Computed values

1. rhombohedral LaYMg₂Ag₄ (R3̄m, rhombohedral): r²SCAN ρ × λ (worst axis) 16.2 ×10⁻¹⁶ Ω m²
2. Y2In2AlSn3 (Pmmm): r²SCAN ρ × λ (worst axis) 12.5 ×10⁻¹⁶ Ω m²